Computed values

gas-phase protolysis Ru(acac)3 + HCl → Ru(acac)2Cl + Hacac, Hacac: acetylacetone (enol), acac: acetylacetonate by r²SCAN-D4//ωB97X-D3(BJ) (remark: the same calculation in ωB97M-V missed its lab check on activation energies; the saddle lies below the separated products) -> enthalpy of activation at 298 K (doublet pathway, from separated reactants) 68.5 kJ/mol
gas-phase reaction Ta(CH3)3Cl2 + CH3OH → Ta(CH3O)(CH3)2Cl2 + CH4 by PW6B95-D3(BJ)//ωB97X-D3(BJ) (remark: the same calculation in ωB97M-V missed its lab check on activation energies) -> enthalpic barrier at 298 K from infinitely separated reactants along the singlet reaction path 29.4 kJ/mol
gas-phase reaction GeH4 + CH3CH2OH → GeH3OCH2CH3 + H2 by CCSD(T)//ωB97X-D3(BJ) (remark: the same calculation in ωB97M-V missed its lab check on activation energies; its basis overbinds saddles with such heavy atoms, so the barrier is probably too low) -> enthalpic barrier at 298 K from infinitely separated reactants along the singlet reaction path 181.3 kJ/mol
the gas-phase protolysis MoO2Cl2 + CH3CH2OH → MoO2(CH3CH2O)Cl + HCl by ωB97M-V//ωB97X-D3(BJ) (remark: this method missed its lab check on activation energies) -> enthalpic barrier at 298 K from infinitely separated reactants along the singlet reaction path 21.4 kJ/mol